First-principles data

tetragonal CGa₂Mn₂Y (P4/mmm), -1% uniaxial strain along [100]; r2SCAN meta-GGA; wavenumber of the lowest-lying optical phonon at the Brillouin zone centre (negative if imaginary) 142.6 cm⁻¹
trigonal Mo₄NbRu (P3m1); DFT (PBEsol); bulk modulus B0 268 GPa
orthorhombic ordered In₀.₂Al₀.₈Sb (Imm2); AK13; average electron effective mass 0.24 m0
Cu3AsS4 (I-42m), +1% uniaxial strain along [100]; HSE03; E_strained − E_unstrained 0.330 meV atom⁻¹; σ_uniaxial (tensile > 0) 0.588 GPa
orthorhombic ordered Si₀.₅Sn₀.₅ (Pmm2); r2SCAN meta-GGA; crystal density 4.498 g cm⁻³; avg. NN distance rNN 2.508 Å; unit-cell parameter a 4.257 Å; cell parameter along the b axis 8.454 Å; lattice parameter c 6.024 Å; average distance from the Sn site to its 4 nearest neighbors 2.655 Å
hexagonal GaPtZn₂ (P6₃/mmc); r2SCAN+SOC; average volume per atom 16 Å³/atom
tetragonal germania (I-4m2); DFT-LDA; calculated min. direct gap 3.788 eV; vs lab value: GeO2 (rutile, P42/mnm): band gap = 4.68 eV
triclinic C₄CdHgN₄S₃Se (P1); r2SCAN+D3(BJ)-ATM; average high-frequency dielectric constant 3.450; polarization-averaged long-wavelength refractive index 1.857
LaSc3Se4O4 (C2); DFT-LDA (remark: doubtful: it includes the strain energy of another functional's geometry); energy relative to the composition-weighted average of ScSeO and LaSeO in their Cmce forms 28.21 meV atom⁻¹
triclinic Al₄BaO₈Sr (P1); MS0; average volume per atom 14 Å³/atom
3R-molybdenum diselenide; r2SCAN+D3(BJ); average volume per atom 20 Å³/atom
orthorhombic Ge₈Pb₃Sn (Pmm2); DFT-LDA; formation energy per atom 0.1 eV atom⁻¹